Simulation summary

Formula & Symmetry & Case & Functional & Remark & Result \\
\hline
HfNbO4 & I-4m2 & - & PBEsol+DMFT & - & largest screened d-shell local moment in the paramagnetic phase 0.612 Bohr magnetons; maximum short-time (τ = 0) d-shell moment 1.486 Bohr magnetons; quasiparticle mass enhancement factor m*/m$_b$ 1.785 \\
hcp rhodium metal & #194 & - & PBEsol+DMFT & - & largest screened d-shell local moment in the paramagnetic phase 0.159 Bohr magnetons; maximum short-time (τ = 0) d-shell moment 1.334 Bohr magnetons; quasiparticle mass enhancement factor m*/m$_b$ 1.250 \\
hexagonal Pd-In-Sn compound Pd$_3$InSn$_2$ & #187 & - & PBEsol+DMFT & - & largest screened d-shell local moment in the paramagnetic phase 0.014 Bohr magnetons; maximum short-time (τ = 0) d-shell moment 0.685 Bohr magnetons; quasiparticle mass enhancement factor m*/m$_b$ 1.011 \\
orthorhombic Zr$_2$NiSi$_3$ (zirconium nickel silicide) & #69 & - & PBEsol+DMFT & - & largest screened d-shell local moment in the paramagnetic phase 0.000 Bohr magnetons; maximum short-time (τ = 0) d-shell moment 0.942 Bohr magnetons; quasiparticle mass enhancement factor m*/m$_b$ 1.033 \\
tetragonal HoCoC (holmium cobalt carbide) & #131 & under 5 GPa & PBEsol+DMFT & - & largest screened d-shell local moment in the paramagnetic phase 0.550 Bohr magnetons; maximum short-time (τ = 0) d-shell moment 1.512 Bohr magnetons; quasiparticle mass enhancement factor m*/m$_b$ 1.986 \\
tetragonal Mn-In-Al compound Mn$_5$In$_2$Al & #139 & - & PBEsol+DMFT & - & largest screened d-shell local moment in the paramagnetic phase 2.560 Bohr magnetons; maximum short-time (τ = 0) d-shell moment 2.997 Bohr magnetons \\
rhombohedral Hf$_3$VSe$_8$ (hafnium vanadium selenide) & #166 & - & PBEsol+DMFT & - & largest screened d-shell local moment in the paramagnetic phase 1.276 Bohr magnetons; maximum short-time (τ = 0) d-shell moment 2.068 Bohr magnetons; quasiparticle mass enhancement factor m*/m$_b$ 2.100 \\
LaNi2Ge2 & I4/mmm & - & PBEsol+DMFT & - & largest screened d-shell local moment in the paramagnetic phase 0.099 Bohr magnetons; maximum short-time (τ = 0) d-shell moment 0.997 Bohr magnetons; quasiparticle mass enhancement factor m*/m$_b$ 1.250 \\
YCr2Ga2 & I4/mmm & - & PBEsol+DMFT & - & largest screened d-shell local moment in the paramagnetic phase 1.652 Bohr magnetons; maximum short-time (τ = 0) d-shell moment 2.684 Bohr magnetons; quasiparticle mass enhancement factor m*/m$_b$ 2.738 \\
RbMnSb & P4/nmm & - & PBEsol+DMFT & not the ground state & largest screened d-shell local moment in the paramagnetic phase 3.879 Bohr magnetons; maximum short-time (τ = 0) d-shell moment 3.968 Bohr magnetons \\
triclinic Mg$_2$MnN$_3$ (magnesium manganese nitride) & #2 & -1% [001] uniaxial strain & PBEsol+DMFT & - & largest screened d-shell local moment in the paramagnetic phase 0.805 Bohr magnetons; maximum short-time (τ = 0) d-shell moment 1.953 Bohr magnetons; quasiparticle mass enhancement factor m*/m$_b$ 2.149 \\
VMoPt14 & Imm2 & - & PBEsol+DMFT & - & largest screened d-shell local moment in the paramagnetic phase 0.700 Bohr magnetons; maximum short-time (τ = 0) d-shell moment 2.005 Bohr magnetons; quasiparticle mass enhancement factor m*/m$_b$ 1.093 \\
orthorhombic Co-Pd compound CoPd & #51 & biaxially strained by +3% in the (001) plane & PBEsol+DMFT & doubtful: the run may have ended in a false, metastable or unconverged electronic or spin state & largest screened d-shell local moment in the paramagnetic phase 1.738 Bohr magnetons; quasiparticle mass enhancement factor m*/m$_b$ 4.763 \\
trigonal AgCuF$_6$ (silver copper fluoride) & #149 & - & PBEsol+DMFT & - & largest screened d-shell local moment in the paramagnetic phase 0.274 Bohr magnetons; maximum short-time (τ = 0) d-shell moment 0.963 Bohr magnetons \\
orthorhombic Br$_3$F$_3$Ti$_2$ & #38 & - & PBEsol+DMFT & - & largest screened d-shell local moment in the paramagnetic phase 0.393 Bohr magnetons; maximum short-time (τ = 0) d-shell moment 1.331 Bohr magnetons; quasiparticle mass enhancement factor m*/m$_b$ 1.538 \\
trigonal Mn$_4$TaNbO$_9$ (manganese tantalum niobium oxide) & #158 & - & PBEsol+DMFT & - & largest screened d-shell local moment in the paramagnetic phase 4.832 Bohr magnetons; maximum short-time (τ = 0) d-shell moment 4.849 Bohr magnetons \\